Computed values

## La3GaO6 [Cmc2_1]
r²SCANh results
electronic contribution to the dielectric constant: 3.84
frequency of the lowest-lying optic mode at the zone centre: 66 cm⁻¹
max. Gamma-point phonon frequency (incl. LO/TO splitting): 655 cm⁻¹

## (152)-oriented V5C2 surface [C2/m]
r2SCAN results
work function Φ: 4.05 eV